With harmonic transition-state theory on rev-vdW-DF2, we obtain for the reaction Mo((CH3)3CN)2(N(CH3)2)2* → Mo((CH3)3CN)2(N(CH3)2)* + N(CH3)2* on Si-terminated hexagonal MoSi2(10-11) (remark: this method missed its lab check on barriers) a log10 of the rate constant of the forward reaction in s⁻¹ at 200 °C of 12.2, a log10 of the rate constant of the forward reaction in s⁻¹ at 300 °C of 12.4, a log10 of the rate constant of the forward reaction in s⁻¹ at 400 °C of 12.5, a log10 of the site-normalized backward rate constant in s⁻¹ at unit coverages, 300 °C of -3.5 and a reactive sticking coefficient at 300 °C (log10) of 0.0.
With B3LYP-D4/C-PCM, we obtain for the third transition state in the aqueous cleavage of the Si-F bond of Si(OSiH3)(OH)2-F (a cluster model of fluorinated SiO2) by acid hydrolysis with H3O⁺ (3 further explicit waters, etchant at 1 mol/L, associative path; at this point: Si-F breaks and H transfer) an internuclear distance of the scissile Si–F bond to the leaving group of 2.176 Å and an unsigned wavenumber of the imaginary mode of 223 cm-1.
With optB88-vdW//r²SCAN+rVV10, we obtain for Hf(NO3)4 adsorbed on a full inhibitor layer of acetylacetone (enol) (bound by Hacac → C5H7O2* + ½ H2; 2.7 per nm²), less one molecule per cell, on bare Cu(111) (1.48 nm² cell) (remark: not checked against measurements) an adsorption energy of the intact molecule, negative when bound of -1.82 eV.
With r2SCAN, we obtain for TaPt2 (Cmcm) (r2SCAN structure, axes c < b < a) a G/A (ballistic) across (001) of 0.535 ×10¹⁵ S/m², a G/A (ballistic) across (100) of 0.415 ×10¹⁵ S/m², a G/A (ballistic) across (010) of 0.484 ×10¹⁵ S/m², a G/A (ballistic) across (110) of 0.480 ×10¹⁵ S/m², a G/A (ballistic) across (101) of 0.516 ×10¹⁵ S/m² and a G/A (ballistic) across (011) of 0.476 ×10¹⁵ S/m².
Calculations on the reaction MoO2Cl2 → MoO2Cl* + Cl* at a full inhibitor layer of butanal (bound by butanal → C4H7O* + ½ H2; 5.9 per nm²), less one molecule per cell, on bare Mo(110) surface (1.54 nm² supercell) with optB88-vdW//r²SCAN+rVV10 (remark: not checked against measurements) yield a ΔE_rxn (separated reactants → adsorbed products) of -1.13 eV.
Calculations on wurtzite Al0.75Sc0.25N with Lu on 4.17% of the cation sites (stress-free, one quasi-random Al34Sc12Lu2N48 cell, single domain) with LDA (remark: not checked against measurements) yield a piezoelectric tensor element e33 of 2.52 C/m², a piezoelectric tensor element e31 of -0.78 C/m², a piezoelectric tensor element e15 of -0.30 C/m² and a clamped-film piezoelectric coefficient e31,f of -2.35 C/m².
With scalar-relativistic LDA, we obtain for the Mg + Kr system (two neutral atoms in free space) (lowest state found, E(AB) − E(A) − E(B)) (remark: not checked against measurements) an interatomic potential at 1.8 Å of 5.237 eV, an interatomic potential at 2 Å of 2.730 eV, an interatomic potential at 2.2 Å of 1.483 eV, an interatomic potential at 2.4 Å of 0.820 eV, an interatomic potential at 2.6 Å of 0.445 eV and an interatomic potential at 2.8 Å of 0.224 eV.
With r²SCAN+rVV10, we obtain for an unsupported 6-cation-layer HfO2 (-111) slab cleaved from the monoclinic P21/c phase (2×1 cell, bare, doped with 2 Al for Hf and 1 O vacancy per 87 Å² cell, dopants in the middle layers) (remark: not checked against measurements; the k-mesh can miss a band edge) an ionization potential (IP) at the face with the higher vacuum level of 6.85 eV, an ionisation energy I measured to the lower of the slab's two vacuum levels of 6.82 eV, an E_EA on the high-vacuum-level side of the film of 2.65 eV, a χ (surface with lower E_vac) of 2.62 eV and a calculated E_gap (counting any surface states) of 4.2 eV.
With r²SCAN+rVV10//rev-vdW-DF2, we obtain for an adlayer of atomic C on Si-terminated ZrSi2(021) (axes c < a < b) (0.92 nm² cell) (remark: not checked against measurements; the surface itself rearranges) a ΔE_f per adsorbate at 8.7 nm^-2 vs. CH4(g) and H2(g), mean of 2.06 eV, a ΔE_f per adsorbate at 10.9 nm^-2 vs. CH4(g) and H2(g), mean of 2.09 eV and a ΔE_f per adsorbate at 12.0 nm^-2 vs. CH4(g) and H2(g), mean of 2.26 eV.
With rev-vdW-DF2, we obtain for the TaN(10-11) surface reaction Ta(NH3)I* → Ta(NH3)* + I* (ε phase, N-terminated slab) a d_TS(Ta-I), breaking bond of 3.27 Å, an absolute value of the transition-state imaginary frequency, frozen slab of 31 cm-1, a transition-state net Bader charge of the adsorbate of 0.62 e and a zero-point energy correction to the forward activation energy of -0.01 eV.
Calculations on the gas-phase dissociation BCl3(AsH3)⁺ (in loosely held pieces) → BCl2(AsH3)⁺ + Cl with ωB97M-V//ωB97X-D3(BJ) (remark: not checked against measurements; DFT may falsely share the charge between the ion's pieces) yield an E_diss at 0 K of 1.48 eV.
Calculations on NEt3 adsorbed on amorphous SiO2 with 4.1 F per nm² (molecularly adsorbed at 0.69 per nm²) with RPBE-D3//r²SCAN+rVV10 (remark: not checked against measurements; one small patch, and a learned potential made the glass; the surface is metastable, as it has a lower form) yield an adsorption energy, defined as E(adsorbate/surface) − E(surface) − E(free adsorbate) of -0.53 eV.
Calculations on the P + Rh system (two neutral atoms in free space) (lowest state found, E(AB) − E(A) − E(B)) with scalar-relativistic CCSD(T) (remark: not checked against measurements) yield an interatomic potential at 1.1 Å of 58.79 eV, an interatomic potential at 1.2 Å of 34.76 eV, an interatomic potential at 1.3 Å of 19.61 eV, an interatomic potential at 1.4 Å of 10.13 eV, an interatomic potential at 1.5 Å of 4.226 eV and an interatomic potential at 1.6 Å of 0.597 eV.
Calculations on an N atom (bonded to 3 Ga at 1.86 to 1.88 Å; 4.0 Å from the defect's centre; 0.8 Å into the Al0.25Ga0.75N from the interface at the N face (000-1) of Al0.25Ga0.75N) at a Si dangling bond (backed by three N) (charge -1; 1.0 Å into the amorphous Si3N4 from the interface at the N face (000-1) of Al0.25Ga0.75N) in a stack of Si3N4/Al0.25Ga0.75N stack with interfaces on the polar Al0.25Ga0.75N faces with PBEsol ΔSCF on HSE06 geometries (remark: atoms' shifts narrowly missed their lab check; one small model of the interface) yield a ΔBE (N 1s, same atom, with defect minus without) of -0.35 eV, an initial-state term of ΔE_B(N 1s) relative to the same atom in the defect-free model of -0.36 eV and a screening part of the defect-induced N 1s core-level shift (same atom, with vs. without the defect) of 0.01 eV.
With HSE06 on r²SCAN+rVV10 geometries, we obtain for Hf0.5Zr0.5O2:Mg (Pca2₁, 3.12% cation-site substitution, 1.56% of O sites vacant for charge balance) ((001) film, in-plane biaxial strain -3%, a single quasi-random Zr16Hf15MgO63 configuration, best (lowest) unconstrained path found for reversing P in 32 f.u.) (remark: not checked against measurements; the path passes a structure below both polar states) a polarisation switching barrier of 28.9 meV per formula unit.
Calculations on Ir growth on Ir(111) by thermal ALD with (EtCp)Ir(cod)–O3–H2 cycles (doses: 10 Pa for 2 s then 100 Pa for 10 s then 100 Pa for 10 s, with 5 s purges, cod: 1,5-cyclooctadiene) with a mean-field microkinetic model on r²SCAN+rVV10//rev-vdW-DF2 (worse than guessing on published processes) (remark: this model missed its lab check; the model has no sink for the precursor's carbon, so any that stays limits growth; self-limited growth) yield a net number of Ir atoms deposited per unit area per cycle at 400 °C of 1.4 atoms/nm².